{"formula": "aqueous [Co(NH3)3(H2O)3]²⁺", "case": "octahedral, quartet", "xc": "ωB97M-V/SMD//B3LYP-D4 with 12 explicit outer waters", "total intrinsic atomic orbital charge on the outer waters [e]": 0.31}